First-principles data

According to r2SCAN+rVV10, W(CO)6 adsorbed on bare Cu(111) (coverage 1.14 per nm², intact) (remark: this method missed its lab check; at best metastable, as a reacted form is lower in r2SCAN+rVV10) has an adsorption energy (negative if bound) of -0.53 eV. According to ωB97X-D3(BJ), the addition reaction RuOF₄ + HCl → Ru(OH)ClF₄ in the gas phase has a Hirshfeld charge on the Ru in the first reactant of 1.00 e, a H-Cl distance (reacting bond in the second reactant) of 1.28 Å and a H-Cl Mayer bond order (reacting bond in the second reactant) of 0.99.